First-principles data

formula & symmetry & case & theory & average nearest-neighbor outward relaxation at the defect site [Å] & max. displacement of host atoms [Å] \\
\hline
In$_{2}$GaPAs$_{2}$ & No. 1 & neutral Ga-site vacancy (VGa), 36-atom cell & DFT-r2SCAN & -0.196 & 0.265 \\